Calculated properties

r²SCAN run on Zr3AlGe2Si3 (space group Cmcm), (001) facet finished: E_surf = 1.55 J m⁻²
r²SCAN run on La5CSb3 (space group P63/mcm), (10-11) surface finished: E_surf = 0.88 J m⁻²
r²SCAN run on Zr2VRe3 (space group R-3m), (01-15) facet finished: E_surf = 3.00 J m⁻²
r2SCAN+rVV10 run on Cs6Pb5GaBr18 (space group P-1), (10-1) facet (remark: perhaps lowered by a distortion) finished: E_surf = 0.21 J m⁻²
r²SCAN run on Mg2Ni3Cu (space group R-3m), (21-31) facet, no spin finished: E_surf = 1.76 J m⁻²
r2SCAN+rVV10 run on CsAc3SbAsTe2 (space group P2/m), (11-3) facet finished: E_surf = 0.50 J m⁻²
r²SCAN run on Nb5As6 (space group P63/mmc), (0001) facet finished: E_surf = 0.41 J m⁻²
r²SCAN run on Mg3Cu2 (space group P42/mnm), (310) facet finished: E_surf = 1.09 J m⁻²
r²SCAN run on Rh3Ge2 (space group P-3m1), (01-11) surface finished: E_surf = 1.60 J m⁻²
r²SCAN run on Cu2Ga2SeS3 (space group C2), (110) facet finished: E_surf = 0.53 J m⁻²
r²SCAN run on Sc15Zr21B4C36 (space group P4/mmm), (001) facet finished: E_surf = 1.46 J m⁻²
r2SCAN+rVV10 run on Cs3YRu4Si2P2 (space group Cmcm), (010) facet finished: E_surf = 0.10 J m⁻²
r²SCAN run on Ca23HgSb8(BO3)8 (space group P1), (10-1) facet (remark: may be polar) finished: E_surf = 0.83 J m⁻²
r²SCAN run on WO3 (space group Pbcm), (001) surface (remark: may be polar) finished: E_surf = 2.04 J m⁻²
r²SCAN run on β-Nb2N (space group P-31m), (11-21) surface finished: E_surf = 2.36 J m⁻²
r2SCAN+rVV10 run on RaPb2TeSe2 (space group Cmcm), (110) surface (remark: perhaps lowered by a distortion) finished: E_surf = 0.32 J m⁻²
r2SCAN+rVV10 run on Sr2NbO4 (space group I4/mmm), (001) facet finished: E_surf = 0.99 J m⁻²
r2SCAN+rVV10 run on Pb2AcIClF5 (space group C2), (13-1) surface finished: E_surf = 0.53 J m⁻²
r²SCAN run on LaYPd6 (space group P4/mmm), (101) surface finished: E_surf = 1.49 J m⁻²
r²SCAN run on rhombohedral K2Sn2O3, (0001) facet (remark: may be polar) finished: E_surf = 0.51 J m⁻²
r²SCAN run on Eu3GaO (space group Imma), (211) facet finished: E_surf = 0.86 J m⁻²
r²SCAN run on pyrochlore Er2Pd2O7, (211) facet (remark: may be polar) finished: E_surf = 2.17 J m⁻²
r²SCAN run on NaBiS2 (space group P41212), (100) facet finished: E_surf = 0.31 J m⁻²
r²SCAN run on Ba3PtN (space group Cmcm), (150) facet finished: E_surf = 0.25 J m⁻²